Simulation summary

At the transition-state theory on optB88-vdW//r²SCAN+rVV10 level, the reaction OctPO3H2* → OctPO3H2 at a full inhibitor layer of octylphosphonic acid (bound by OctPO3H2 + OH* → PC8H17O3* + H* + H2O; 5.0 per nm²) on amorphous HfO$_2$ film surface with an areal OH density of 6.7/nm² (1.19 nm² cell) (remark: r2SCAN+rVV10 missed its lab check on layers' densities and losses; from a constrained structure, not a true saddle; one patch of a glass that a learned potential made; the loss may only thin the layer; with estimated vibrations) shows a base-10 logarithm of the per-site net rate in s⁻¹ at 150 °C, assuming no competing reactions of -8.0, a base-10 logarithm of the per-site net rate in s⁻¹ at 250 °C, assuming no competing reactions of -2.0, a base-10 logarithm of the per-site net rate in s⁻¹ at 350 °C, assuming no competing reactions of 2.1 and a base-10 logarithm of the per-site net rate in s⁻¹ at 450 °C, assuming no competing reactions of 5.0.
At the transition-state theory on r²SCAN+rVV10 level, the reaction [C4H9S]* + Ru(tmm)(CO)3 → [C4H9S]Ru(tmm)(CO)2* + CO (Ru(tmm)(CO)3 = tricarbonyl(trimethylenemethane)ruthenium) at a full inhibitor layer of butanethiol (bound by BuSH → C4H9S* + H*; 0.7 per nm²) on a-SiO$_2$ in the dried state (surface concentration of free OH: 1.4/nm²) with Si sites that are strained and exposed (1.45 nm² cell, gas at 10 Pa) (remark: not checked against measurements; an unconfirmed saddle; one patch of a glass that a learned potential made; the slab has a lower form; with estimated vibrations) shows a base-10 logarithm of the per-site net rate in s⁻¹ at 150 °C, assuming no competing reactions of -15.0, a base-10 logarithm of the per-site net rate in s⁻¹ at 250 °C, assuming no competing reactions of -12.3 and a base-10 logarithm of the per-site net rate in s⁻¹ at 350 °C, assuming no competing reactions of -10.5.